Calculated properties

Task: estimate the collision-limit rate theory on PBE0-D3(BJ)//ωB97X-D3(BJ) result for the protonolysis reaction In(NH2)2Cl(g) + NH3(g) → In(NH2)3(g) + HCl(g) (remark: the same calculation in ωB97M-V missed its lab check on rates; no saddle was found, and the real rate may be far lower).
Answer: upper limit to log₁₀ k at 100 °C (high-pressure limit, k in cm³ molecule⁻¹ s⁻¹) -26.0, upper limit to log₁₀ k at 200 °C (high-pressure limit, k in cm³ molecule⁻¹ s⁻¹) -22.5, upper limit to log₁₀ k at 300 °C (high-pressure limit, k in cm³ molecule⁻¹ s⁻¹) -20.1 and upper limit to log₁₀ k at 400 °C (high-pressure limit, k in cm³ molecule⁻¹ s⁻¹) -18.5